compound	symmetry	case	theory	cell volume per atom [Å³ per atom]
TaRuIrCo	Pmmm, No. 47	uniaxial [100] strain of +0.8%	r²SCAN	13.8
Nb4BCS2	P-3m1	-	SevenNet-0 (machine-learned potential)	14.1